SevenNet-0 (machine-learned potential) gives CrVHfN$_{3}$ [P3m1, No. 156] a compression modulus of 248 GPa.

WC predicts that a free-standing 2D crystal of WMoS$_{3}$Se (uniaxial strain of +2% in the sheet plane, transverse to the shortest primitive vector) has an average electron effective mass of 0.37 m0.